First-principles data

Within r²SCAN, the (01-12) rhombohedral Ga2(CN2)3 surface [R-3c, no. 167] is found to have an ionization potential of 6.72 eV.

the (001) monoclinic InGa2Te3 surface [C2/m, no. 12] was studied in r²SCAN+rVV10, where its ionization potential equals 5.15 eV.

the (0001) rhombohedral Ca4Fe14O25 surface [R32, no. 155] was studied in r²SCAN+U, where its ionization potential equals 5.36 eV.

Within r²SCAN, the (0001) surface of Pb2Ta2O7 [R-3m] is found to have an ionization potential of 4.93 eV.

Within r²SCAN, the (2-10) triclinic KAg3Ru2(SO4)6 surface [P-1, no. 2] is found to have an ionization potential of 7.02 eV.

Within r²SCAN, the (0001) rosiaite-type calcium metaantimonate surface is found to have an ionization potential of 5.69 eV.

Within r²SCAN, the (112) tetragonal BeSiAs2 surface [P-4m2, no. 115] is found to have an ionization potential of 5.39 eV.

Within r²SCAN, the (100) surface of LiMg4RhF12 [I41md] is found to have an ionization potential of 7.64 eV.

Within r²SCAN, the (001) orthorhombic K2MgH4 surface [Pnma, no. 62] is found to have an ionization potential of 4.59 eV.

Within r²SCAN, the (01-2) triclinic MnSn2O5 surface [P-1, no. 2] is found to have an ionization potential of 5.48 eV.

the (110) tetragonal LiLa2AgO4 surface [P4/mmm, no. 123] was studied in r²SCAN, where its ionization potential equals 4.87 eV.

Within r²SCAN+rVV10, the (0001) trigonal KLa2SbTe2 surface [P-3m1, no. 164] is found to have an ionization potential of 2.15 eV.

Within r²SCAN, the (100) monoclinic MnGaO3 surface [C2/m, no. 12] is found to have an ionization potential of 5.72 eV.

the (011) monoclinic NaHoP4O12 surface [P2_1/c, no. 14] was studied in r²SCAN (remark: 4f levels left out), where its ionization potential equals 8.72 eV.

the (101) orthorhombic CdS2 surface [Pnnm, no. 58] was studied in r²SCAN+rVV10, where its ionization potential equals 5.26 eV.

Within r²SCAN+rVV10, the (001) surface of β-V2O5 [P21/m] is found to have an ionization potential of 9.09 eV.

Within r²SCAN, the (110) cubic Ba3Y2Si3O12 surface [Ia-3d, no. 230] is found to have an ionization potential of 4.96 eV.

the (001) monoclinic MgTlAs surface [P2_1/m, no. 11] was studied in r²SCAN, where its ionization potential equals 3.56 eV.

Experiment gives Bi2Te3 (R-3m) an ionisation energy of 5.3 eV (photoemission threshold). Within r²SCAN+rVV10, the (0001) α-bismuth telluride surface is found to have an ionization potential of 5.66 eV.

Within r²SCAN, the (011) orthorhombic TaNbO5 surface [Pnma, no. 62] is found to have an ionization potential of 7.70 eV.

Within r²SCAN, the (110) tetragonal Lu6Mg5Ge5O24 surface [I-42d, no. 122] is found to have an ionization potential of 5.60 eV.

the (10-14) rhombohedral SrCaS2 surface [R-3m, no. 166] was studied in r²SCAN+rVV10, where its ionization potential equals 4.89 eV.

the (001) tetragonal bismuth oxyiodide surface [P4/nmm, no. 129] was studied in r²SCAN+D4, where its ionization potential equals 6.58 eV.

the (0001) hexagonal TlSbO3 surface [P6_322, no. 182] was studied in r²SCAN+rVV10, where its ionization potential equals 5.56 eV.

the (110) chalcopyrite magnesium germanium arsenide surface was studied in r²SCAN, where its ionization potential equals 5.43 eV.

the (010) orthorhombic bismuth antimonate surface [Pnna, no. 52] was studied in r²SCAN, where its ionization potential equals 5.59 eV.

Within r²SCAN, the (111) monoclinic alumina surface [C2/c, no. 15] is found to have an ionization potential of 6.25 eV.

Within r²SCAN, the (100) surface of GeSiB5 [C2] is found to have an ionization potential of 4.74 eV.

Within r²SCAN, the (112) surface of K4Ba(CN2)2S [I4/mmm] is found to have an ionization potential of 3.72 eV.

The (010) surface of Cs2GeCl4 [Fmm2] was studied in r²SCAN+rVV10, where its ionization potential equals 4.16 eV.

Within r²SCAN+rVV10, the (100) tetragonal NaAgF4 surface [I4/mcm, no. 140] is found to have an ionization potential of 9.04 eV.

Within r²SCAN, the (0001) rhombohedral Ta2Si3N6 surface [R-3m, no. 166] is found to have an ionization potential of 5.53 eV.